DFT results

CaAg₂In [Fm-3m]
functional: r2SCAN
total magnetic moment per atom: 0.00 μ_B/atom